Calculated properties

Q: What does GGA-PBEsol give for N$_2$SnSr (space group I$\bar{4}$2d)?
A: The softest optical mode frequency at q = 0 (negative if unstable) is 113.3 cm-1.

Q: What does r²SCAN give for AlCo$_2$Mn (space group Fm$\bar{3}$m) ((001) in-plane biaxial strain of -0.8%)?
A: The softest optical mode frequency at q = 0 (negative if unstable) is 246.8 cm-1.

Q: What does GGA-PBEsol give for Cd$_3$SSe$_4$Zn$_2$ (space group R3m)?
A: The softest optical mode frequency at q = 0 (negative if unstable) is 25.75 cm-1.

Q: What does HSE06 give for Ni$_2$PdW (space group I$\bar{4}$m2)?
A: The softest optical mode frequency at q = 0 (negative if unstable) is 147.8 cm-1.

Task: estimate the Stillinger-Weber (force field) result for ordered HgSe$_{0.6}$Te$_{0.4}$ (space group Imm2).
Answer: softest optical mode frequency at q = 0 (negative if unstable) 34.25 cm-1

Task: estimate the PET-MAD-S 1.6 (machine-learned potential) result for SrMgZn5 (space group I-4m2).
Answer: softest optical mode frequency at q = 0 (negative if unstable) 74.51 cm-1

Q: What does GGA-PBEsol give for RbKCa2Sb2 (space group P4mm, #99)?
A: The softest optical mode frequency at q = 0 (negative if unstable) is 48.74 cm-1, the average ε$_∞$ is 6.229 and the isotropically averaged refractive index n(λ → ∞) is 2.496.

Task: estimate the LDA result for ScSiTe$_3$ (space group P$\bar{3}$1m).
Answer: softest optical mode frequency at q = 0 (negative if unstable) 58.91 cm-1